Calculated properties

Compound & Case & Theory & Remark & Binding energy of the Rh 3d5/2 photoemission line (zero at the Fermi level, calibrated using one measured line) [eV] & Rh 3d5/2 core-level shift with respect to the substrate line [eV] & Initial-state contribution to the Rh 3d5/2 core-level shift relative to the substrate peak [eV] & Core-hole screening contribution to the Rh 3d5/2 BE shift relative to the substrate signal [eV] \\
\hline
pristine rhodium (111) substrate & surface Rh atom (bonded to 9 Rh, and to Cl of the adsorbate; 0.1 Å above the adsorbate-free surface's top heavy atom; one of 3 alike) beside intact adsorbed BCl3, adsorbed at a surface density of 1.01 × 10¹⁴ per cm² & r2SCAN ΔSCF on r2SCAN+rVV10 geometries & its lab check passed, but had no case like this; at best metastable, as a reacted form is lower & 306.86 & -0.36 & -0.43 & 0.07 \\